interstitial O near the interface of SiO<sub>2</sub> with Al<sub>0.25</sub>Ga<sub>0.75</sub>N of either polarity, 2.4 Å into the Al0.25Ga0.75N from interface 2, the N face, (000-1), of Al0.25Ga0.75N against SiO2, bonded to 2 Al + 2 Ga at charge +2, bonded to 2 Al + 1 Ga at charge -2 by HISS (remark: one site in one model; a metastable level in HSE06; the same calculation in HSE06 missed its lab check) → Fermi level position above the Al<sub>0.25</sub>Ga<sub>0.75</sub>N VBM where the stable charge state changes between 0 and -1 3.32 eV
Si₂=O• centre in place of the Si₂=N• dangling bond near the interface of Si<sub>3</sub>N<sub>4</sub> on the polar faces of Al<sub>0.25</sub>Ga<sub>0.75</sub>N, N-face (000-1) Al<sub>0.25</sub>Ga<sub>0.75</sub>N/a-Si<sub>3</sub>N<sub>4</sub> interface 2, 1.8 Å into the Si<sub>3</sub>N<sub>4</sub> by HISS (remark: one site in one model; one charge is only metastable; a nearby site is lower; a lower state of another sort isn't counted; the same calculation in HSE06 missed its lab check) → Fermi level position above the Al<sub>0.25</sub>Ga<sub>0.75</sub>N VBM where the stable charge state changes between 0 and -1 5.59 eV